Computed values

the (110) Nb5Se4 surface (I4/m, tetragonal) (13.9 Å film) was studied in BLYP, where its density of states within about 0.2 eV of the Fermi level equals 0.489 states/eV per atom.
Within LDA, the (10-10) surface of AgAl5 (P-3m1) (7.4 Å film) (remark: doubtful) is found to have a density of states within about 0.2 eV of the Fermi level of 0.364 states/eV per atom.
Within PBEsol+SOC, the (10-10) Y6FeSn2 surface (P-62m, hexagonal) (7.0 Å film) is found to have a density of states within about 0.2 eV of the Fermi level of 1.101 states/eV per atom and a largest spin moment on one atom of 0.002 μB.
Within HISS, the (101) surface of Mn3B2 (P4/mbm) (5.1 Å film) is found to have a density of states within about 0.2 eV of the Fermi level of 0.237 states/eV per atom, a spin polarisation near the Fermi level of 4.52 % and a largest spin moment on one atom of 3.877 μB.
the (11-20) MgHf4InN2 surface (P-6m2, hexagonal) (8.0 Å film) was studied in PBEsol, where its density of states within about 0.2 eV of the Fermi level equals 0.651 states/eV per atom.
Within r2SCAN, the (001) surface of Ni4Cu4Zn (I4/mmm) (3.6 Å film) is found to have a density of states within about 0.2 eV of the Fermi level of 1.367 states/eV per atom.
Within HSE06, the (010) Ta6W5Mo surface (Immm, orthorhombic) (20.4 Å film) is found to have a density of states within about 0.2 eV of the Fermi level of 0.642 states/eV per atom.
the (110) CoNiCuAl3 surface (P4mm, tetragonal) (6.1 Å film) was studied in r2SCAN, where its density of states within about 0.2 eV of the Fermi level equals 0.425 states/eV per atom and its spin polarisation near the Fermi level equals -18.03 %.
The (10-11) surface of SrLa2 (P-3m1) (9.3 Å film) was studied in PBEsol, where its density of states within about 0.2 eV of the Fermi level equals 1.743 states/eV per atom.
Within OFR2, TaAu5 (P4/mmm, tetragonal) is found to have a density of states within about 0.2 eV of the Fermi level of 0.481 states/eV per atom.
Ca5Zn4Ge (P4/mmm) was studied in HSE06, where its density of states within about 0.2 eV of the Fermi level equals 0.519 states/eV per atom.
the (100) Au2In surface (Cmc21, orthorhombic) (6.6 Å film) was studied in PBEsol (remark: doubtful: the cells may differ in a second way, such as a distortion that only some of them made, so their differences needn't come from the stated change), where its density of states within about 0.2 eV of the Fermi level equals 0.383 states/eV per atom.
Within PBEsol, Pu2Ni2Sn (P4/mbm, tetragonal) (remark: not the ground state) is found to have a density of states within about 0.2 eV of the Fermi level of 3.065 states/eV per atom, a spin polarisation near the Fermi level of 83.84 % and a largest spin moment on one atom of 4.610 μB.
The (11-20) surface of Cr2ZnC (R-3m) (7.0 Å film) was studied in r2SCAN, where its density of states within about 0.2 eV of the Fermi level equals 0.538 states/eV per atom, its spin polarisation near the Fermi level equals 27.24 % and its largest spin moment on one atom equals 3.314 μB.
Within PBEsol, the (110) TiRuCoAl surface (F-43m, cubic) (10.4 Å film) is found to have a density of states within about 0.2 eV of the Fermi level of 0.560 states/eV per atom.
Within r2SCAN, a film with its surfaces parallel to the (100) planes of SrMg2PtGa (about 9 Å thick) is found to have a density of states within about 0.2 eV of the Fermi level of 0.524 states/eV per atom.
Within MVS, the (100) ScNbSi surface (P4/nmm, tetragonal) (3.8 Å film) is found to have a density of states within about 0.2 eV of the Fermi level of 1.063 states/eV per atom.
Within PBEsol, Fe4Pt3Pd2 (C2/m, monoclinic) is found to have a density of states within about 0.2 eV of the Fermi level of 0.789 states/eV per atom, a spin polarisation near the Fermi level of -50.49 %, a shear modulus (Hill average) of 88.76 GPa, a Young's modulus (Hill average) of 234.6 GPa, a largest spin moment on one atom of 2.993 μB and a Poisson's ratio (Hill average) of 0.321.
Ni2HfGe2 (P4/nmm) was studied in WC, where its density of states within about 0.2 eV of the Fermi level equals 0.450 states/eV per atom.
Within r2SCAN, the (001) YNi2Zn4 surface (P42/mnm, tetragonal) (4.0 Å film) is found to have a density of states within about 0.2 eV of the Fermi level of 0.588 states/eV per atom.
the (10-10) BaRh2Sb surface (R-3m, rhombohedral) (5.2 Å film) was studied in r2SCAN+rVV10, where its density of states within about 0.2 eV of the Fermi level equals 0.784 states/eV per atom.
ZrTiSiGe (Pm) was studied in HSE06, where its density of states within about 0.2 eV of the Fermi level equals 0.276 states/eV per atom.
the (100) AuCu2Zn surface (I-4m2, tetragonal) (7.5 Å film) was studied in HSEsol, where its density of states within about 0.2 eV of the Fermi level equals 0.244 states/eV per atom.
Mo2PtPd6 (C2/m, monoclinic) was studied in WC, where its density of states within about 0.2 eV of the Fermi level equals 0.968 states/eV per atom.
Within HSE06, the (100) TiNb5 surface (Cmmm, orthorhombic) (4.6 Å film) is found to have a density of states within about 0.2 eV of the Fermi level of 1.062 states/eV per atom.
TmAuSn (F-43m) was studied in PBEsol+SOC, where its density of states within about 0.2 eV of the Fermi level equals 3.209 states/eV per atom, its largest spin moment on one atom equals 1.275 μB and its largest orbital moment on one atom, in size equals 2.454 μB.
Within r2SCAN, the (11-20) surface of CoCu (R-3m) (5.0 Å film) is found to have a density of states within about 0.2 eV of the Fermi level of 0.628 states/eV per atom and a largest spin moment on one atom of 2.093 μB.
Within LDA, the (100) BaAu2InSn surface (I-4m2, tetragonal) (4.6 Å film) (remark: doubtful) is found to have a density of states within about 0.2 eV of the Fermi level of 0.616 states/eV per atom.
Within HISS+SOC, the (100) ordered ScSe0.8S0.2 surface (I4/m, tetragonal) (8.5 Å film) is found to have a density of states within about 0.2 eV of the Fermi level of 0.503 states/eV per atom.
A film with its surfaces parallel to the (100) planes of TaV5C4 (about 12 Å thick (on the ordered crystal's own axes)) was studied in r2SCAN, where its density of states within about 0.2 eV of the Fermi level equals 0.779 states/eV per atom.
the (111) Pd6Ag2B surface (Fm-3m, cubic) (18.5 Å film) was studied in HSE06 (remark: doubtful), where its density of states within about 0.2 eV of the Fermi level equals 0.244 states/eV per atom.
the (11-20) CoPt surface (R3m, rhombohedral) (6.7 Å film) was studied in BEEF-vdW, where its density of states within about 0.2 eV of the Fermi level equals 1.186 states/eV per atom, its spin polarisation near the Fermi level equals -47.66 % and its largest spin moment on one atom equals 2.048 μB.